Compound  Case  Functional  Remark  Result
O vacancy near the SiO2/Si0.5Ge0.5(001) interface, with Si0.5Ge0.5 strained to Si  0.9 Å into the Si0.5Ge0.5 from interface 1, total charge 0, reaction: Si-Si + HF → Si-F + H-Si  RPBE  one path at one site in one model; the reactants have a lower arrangement; not checked against measurements  energy of the initial state relative to the neutral site alone and HF in the gas 0.48 eV
regular Si–O bond in the interfacial region of HfO2 on Si(001)  0.4 Å into the Si from interface 1, the upper (001) face of Si against HfO2, total charge 0, reaction: among the atoms of Si-O + HF, a step that breaks Si-O, Hf-O, O-Hf, O-H, Hf-F, Hf-O, O-Hf, Hf-O and Hf-F and forms Si-F, O-H, O-Hf, O-Hf, Hf-O, Hf-O and O-Hf  RPBE  one path at one site in one model; may include a change elsewhere in the stack; not checked against measurements  energy of the initial state relative to the neutral site alone and HF in the gas 0.09 eV; energy of the final state relative to the neutral site alone and HF in the gas 2.04 eV
non-defective Si–O bond near the interface of amorphous SiO2 on the β-Ga2O3(-201) surface  1.7 Å into the amorphous SiO2 from interface 1, total charge 0, reaction: Si-O + HF → Si-F + H-O  HISS  one path at one site in one model; the bonds that change differ from those named; an end point may not be fully relaxed; the reactants have a lower arrangement; not checked against measurements  energy of the initial state relative to the neutral site alone and HF in the gas 0.04 eV